Computed values

Formula; Space group; Case; expt.; Theory; Remark; Result
trigonal Sn2CuCoNb2; P3m1; -; -; GGA-PBEsol; -; "a 4.345 angstrom; length of lattice vector c 6.033 angstrom; volumetric mass density 9.188 g/cm^3; ⟨dNN⟩ 2.606 angstrom; separation of the closest pair of atoms 2.531 angstrom"
zinc-blende ScN; F-43m; (110) surface, 6.8 Å film; -; HSE; -; electron affinity 1.8 eV
trigonal Ga3InTeSeS2; P3m1; -; -; PBE+D3(BJ); -; volume per atom 25 Å^3/atom
Rh; Fm-3m; (001) surface, 23.0 Å film; -; PET-MAD-S 1.6 (machine-learned potential); -; surface energy per unit area 2.6 J m-2
triclinic Pb7S5Te2; P-1; neutral lead-on-sulfur antisite (Pb_{S}) (site 3 of 3), 28-atom cell; -; GGA-PBEsol; -; "mean radial displacement of the defect's first coordination shell (positive outward) 0.118 angstrom; largest displacement of a host atom 0.218 angstrom"
tetragonal ZnPtY2; P4/mmm; -; -; GGA-PBE; -; formation enthalpy -0.8 eV atom⁻¹
monoclinic ordered MgS0.5Te0.5(010) slab; Cm; 4.3 Å film; -; GGA-PBE; -; electron affinity 3.0 eV
monoclinic Ag2Pd(100) slab; C2/m; 6.9 Å film; -; GGA-PBEsol; -; electronic density of states near the Fermi level (within about 0.2 eV) 0.391 states/eV per atom
rhombohedral Mg2GeSiO6; R3; -; -; GGA-PBE; -; effective mass of electrons 0.39 m_e
TiCu2; -; (001) film, about 9 Å thick (on the ordered crystal's own axes), with Co for the outermost Cu; -; LDA; -; magnetic moment 0.1 μB per atom
TiMnO3-I; -; -; ordered moment 4.55 μB (trigonal, for Mn, 4.2 K); GGA-PBEsol; not the ground state; maximum spin magnetic moment on a single atom 4.297 μ_B
PbSn3O4; -; two-dimensional crystal; -; GGA-PBEsol; -; "theoretical largest spacing between adjacent energy levels near the Fermi level 2.750 eV; theoretical gap between the highest occupied and lowest unoccupied levels 2.750 eV"
α-V2O5; Pmmn; sheet, 1 layer; V2O5 (Pmmn): electron affinity 6.46 eV; r²SCAN+rVV10; -; electron affinity 6.6 eV
LaH3; Fm-3m; (110) surface, 5.8 Å film; -; GGA-PBE; -; electron affinity 1.9 eV
tetragonal NbK3O8; I-42m; calcium atom occupying a potassium lattice site (Ca_{K}) (12-fold site), 16.7% Ca; -; PBE0; -; "theoretical largest spacing between adjacent energy levels near the Fermi level 3.525 eV; theoretical gap between the highest occupied and lowest unoccupied levels 0.000 eV; net spin magnetisation per cell 1 μ_B; maximum spin magnetic moment on a single atom 0.458 μ_B"
orthorhombic TiHf7C4N4; Pmm2; molybdenum atom occupying a hafnium lattice site (Mo_{Hf}) (site 5 of 5), 1 in 14; -; WC; doubtful: it includes the strain energy of another functional's geometry; ΔE_sub 3.1 eV
rhombohedral SnBeAs2(11-20) slab; R3m; 8.0 Å film; -; GGA-PBE; -; electron affinity 4.5 eV
orthorhombic V2B3(001) slab; Cmcm; 8.9 Å film; -; r²SCAN; -; electronic density of states near the Fermi level (within about 0.2 eV) 0.415 states/eV per atom
trigonal ZnCdMgTe3(11-20) slab; P3m1; 4.5 Å film; -; WC; -; ionization potential (IP) 5.7 eV
monoclinic ordered Hg0.8Zn0.2Te; Cm; antimony atom occupying a tellurium lattice site (Sb_{Te}) (site 5 of 5), 1 in 15; -; GGA-PBE; -; "a 8.030 angstrom; lattice constant b 4.642 angstrom; length of lattice vector c 19.12 angstrom; mean dopant-site bond length (CN = 4) 2.760 angstrom; relative change in mean atomic volume -0.399 %"
hexagonal InAlO3(10-10) slab; P63/mmc; 11.3 Å film; -; PBE0@PBE; -; theoretical lowest direct bandgap 3.763 eV
cubic NiMnAs(110) slab; F-43m; 4.0 Å film; -; GGA-PBE; -; surface energy per unit area 1.3 J m-2
orthorhombic ordered W0.5Mo0.5(010) slab; Pmm2; 15.6 Å film; -; GGA-PBEsol; -; surface energy per unit area 3.3 J m-2
orthorhombic VGeSn; Fdd2; -; -; rVV10; -; magnetic moment 0.2 μB per atom